CH$_{3}$F(ads) on Ti$_{5}$Si$_{3}$(0001) with Si/Ti termination was studied in detailed balance with unit sticking on optB88-vdW//rev-vdW-DF2 (remark: the same calculation in rev-vdW-DF2 missed its lab check on binding energies; the program warned about an electronic state), where its log10 of the desorption rate constant in s⁻¹ (200 °C) equals 9.2, its log10 of the desorption rate constant in s⁻¹ (300 °C) equals 10.1 and its log10 of the desorption rate constant in s⁻¹ (400 °C) equals 10.8.
Ni(tmeda)Cl2 adsorbed on Al-terminated Ni2Al3(10-11) (tmeda: tetramethylethylenediamine) was studied in detailed balance with unit sticking on RPBE//rev-vdW-DF2 (remark: the same calculation in rev-vdW-DF2 missed its lab check on binding energies; may be bound too weakly, as this method favours another spin), where its log10 of the desorption rate constant in s⁻¹ (200 °C) equals -14.9, its log10 of the desorption rate constant in s⁻¹ (300 °C) equals -9.3 and its log10 of the desorption rate constant in s⁻¹ (400 °C) equals -5.4.
Within detailed balance with unit sticking on optB88-vdW//rev-vdW-DF2, Al(CH3CH(CH2)CH3)2Cl adsorbed on Al/Cu-terminated θ-CuAl2(101) (remark: the same calculation in rev-vdW-DF2 missed its lab check on binding energies) is found to have a log10 of the desorption rate constant in s⁻¹ (200 °C) of 1.1, a log10 of the desorption rate constant in s⁻¹ (300 °C) of 4.0 and a log10 of the desorption rate constant in s⁻¹ (400 °C) of 6.1.
the Al(N(CH$_{3}$)$_{2}$)I2 adsorbate on the Al-terminated ZrAl$_{3}$(110) surface (D0₂₃ structure) was studied in detailed balance with unit sticking on r2SCAN+rVV10//rev-vdW-DF2 (remark: the same calculation in rev-vdW-DF2 missed its lab check on binding energies; some starts fell apart, so it may be short-lived), where its log10 of the desorption rate constant in s⁻¹ (200 °C) equals -12.1, its log10 of the desorption rate constant in s⁻¹ (300 °C) equals -6.8 and its log10 of the desorption rate constant in s⁻¹ (400 °C) equals -3.1.